Simulation summary

formula, case, theory, remark, "Hf 4f7/2 BE (vs. E_vac of the adsorbate-free surface, one-point calibration to experiment) [eV]"
a-HfO2 with F coverage of 6.7 nm⁻², "surface Hf atom (bonded to 4 O and 2 F, and to F of the adsorbate; 3.3 Å below the adsorbate-free surface's top heavy atom) beside intact adsorbed MoF6, adsorption density 0.84 nm⁻²", HSE06 ΔSCF on r2SCAN+rVV10 geometries, "its lab check passed, but had no case like this; one small patch, and a learned potential made the glass; the surface is metastable, as it has a lower form; its calibration, in a metal, may not carry over; a bond of the surface opens; less sure for a transition metal in a compound", 22.74